Task: estimate the HSE06 result for PdGa (space group P213).
Answer: computed E_gap 0.00 eV

Q: What does TM give for Hf2TiMoN2 (space group Amm2)?
A: The computed E_gap is 0.00 eV.

Q: What does HSE06 give for a (001) slab of Ti₃SiC (space group Pnma, #62) (11.8 Å thick film)?
A: The computed E_gap is 0.00 eV.

Task: estimate the PBEsol result for a (101̄0) slab of LaRhGa (space group P6̄2m, #189) (12.3 Å thick film).
Answer: computed E_gap 0.00 eV

Q: What does HISS give for LaTa₂Fe₃ (space group P4/mmm, #123)?
A: The computed E_gap is 0.00 eV.

Task: estimate the MS1 result for a (110) slab of ordered Ba₀.₅Sr₀.₅Al (space group Cmcm, #63) (13.1 Å thick film).
Answer: computed E_gap 0.00 eV

Q: What does PBEsol give for Fe₂Co₃Sb₄ (space group Cm, #8)?
A: The computed E_gap is 0.00 eV.

Task: estimate the LDA result for a (100) slab of TiW₄ (space group I4/m, #87) (10.6 Å thick film).
Answer: computed E_gap 0.00 eV

Task: estimate the HSE06 result for ScInW2O8 (space group P-3m1).
Answer: computed E_gap 4.75 eV

Task: estimate the vdW-DF3-opt1 result for a (001) slab of Hf₂ZnC (space group Cmcm, #63) (4.5 Å thick film).
Answer: computed E_gap 0.00 eV

Q: What does PBEsol give for a (010) slab of MoPAs (space group Cmc2₁, #36) (22.9 Å thick film)?
A: The computed E_gap is 0.00 eV.

Q: What does optPBE-vdW give for InSn₃ (space group P6₃/mmc, #194)?
A: The computed E_gap is 0.00 eV.

Q: What does rMS-RPBEl give for a thin (010)-oriented layer of Ru₂CuAl₃ (around 12 Å thick, {110} surface in the parent cubic setting, substitutional Ir on the outermost Ru sites)?
A: The computed E_gap is 0.00 eV.

Task: estimate the TASK result for the (100) surface of orthorhombic LaYO3 (space group Pnma) (12.1 Å film) (remark: doubtful).
Answer: computed E_gap 4.85 eV

Q: What does optPBE-vdW give for CdSnZn₂Te₄ (space group C2/m, #12)?
A: The computed E_gap is 0.00 eV.

Q: What does rev-vdW-DF2 give for Sn2Se3Te (space group Pm)?
A: The computed E_gap is 0.00 eV.

Task: estimate the HSE06 result for Sr₂MgS₂I₂ (space group I4/mmm, #139).
Answer: computed E_gap 3.17 eV

Task: estimate the LDA result for Ga₄N₂PAs (space group Cm, #8).
Answer: computed E_gap 0.00 eV

Q: What does PBEsol give for the (100) surface of TaNbIn (space group I4mm) (5.2 Å film)?
A: The computed E_gap is 0.00 eV.

Q: What does HSEsol give for ScSiGeTaO₈ (space group I4̄m2, #119)?
A: The computed E_gap is 5.43 eV.

Task: estimate the N12-SX result for a thin (110)-oriented layer of SrCaSn (ca. 11 Å thick).
Answer: computed E_gap 0.79 eV

Task: estimate the HSEsol result for a (101̄0) slab of Mg₂Ni₃As (space group P6₃/mmc, #194) (12.9 Å thick film).
Answer: computed E_gap 0.00 eV

Task: estimate the HSE06 result for a thin (110)-oriented layer of TaAu₂Cu (t ≈ 8 Å, outermost Au atoms replaced with Ag).
Answer: computed E_gap 0.00 eV

Task: estimate the r2SCAN+D3(BJ)-ATM result for a (100) slab of Sr₅O₄ (space group I4/m, #87) (8.2 Å thick film).
Answer: computed E_gap 0.00 eV